PBEsol run on Bi2Pb7 (P-31m, trigonal) finished: D(E) averaged from about 0.2 eV below to about 0.2 eV above E_F = 0.606 states/eV per atom
GFN1-xTB (tight binding) run on Al7PAs6 (R3m, rhombohedral), +2% (0001) biaxial strain finished: strain energy = 6.862 meV per atom, average of the two in-plane principal stresses (tension taken as positive) = 2.464 GPa
MEAM (force field) run on VNi5 (Cmmm), +3% uniaxial strain along [001] (remark: doubtful: it relaxed to a cell whose proportions differ from the given one's by over 8%) finished: strain energy = 7.004 meV per atom, σ (uniaxial, tension positive) = 4.096 GPa
MACE-MPA-0 (machine-learned potential) run on InCuPd2 (P4/mmm, tetragonal) finished: average volume per atom = 15.8 A^3/atom
SCAN run on Pt5Cu (P4/mmm) finished: D(E) averaged from about 0.2 eV below to about 0.2 eV above E_F = 1.446 states/eV per atom
PBEsol run on LaNiPd3In (R3m) (remark: without LO-TO splitting) finished: ω_max(Γ) = 267 cm⁻¹
PBEsol run on USb2 (P4/nmm), +1% uniaxial strain along [100] finished: reflectance (589 nm) = 54.19 %, optical constant n at 589 nm = 3.533, extinction coefficient κ (λ = 589 nm) = 3.210, optical constant n at 193 nm = 1.296, extinction coefficient κ (λ = 193 nm) = 2.757
RS-DDH run on AgLiC2N2 (R-3m, rhombohedral) finished: calculated smallest direct gap = 4.010 eV, median optical transition energy = 9.293 eV